DFT results

| Compound | Symmetry | Method | Remark | Result |
|---|---|---|---|---|
| MnZn<sub>4</sub> | Im-3m, cubic | LDA | not the ground state | electronic density of states near the Fermi level (within about 0.4 eV) 0.772 states/eV per atom; max. atomic spin moment m<sub>s</sub> 2.668 μB |
| Sr<sub>4</sub>PbSe<sub>5</sub> | I4/m, tetragonal | LDA | - | volume per atom 28.6 Å³/atom |